Within rev-vdW-DF2, Ta(NH2)(HI)I4 adsorbed on the nitrogen-terminated (10-11) face of epsilon-phase TaN (remark: some starts fell apart, so it may be short-lived) is found to have a shortest bond from adsorbate I to surface Ta of 2.90 Å, a shortest bond from adsorbate N to surface Ta of 2.18 Å, a longest Ta-I bond length within the adsorbate of 3.05 Å, a I-H bond length within the adsorbate of 1.66 Å and a Ta-N bond length within the adsorbate of 2.22 Å.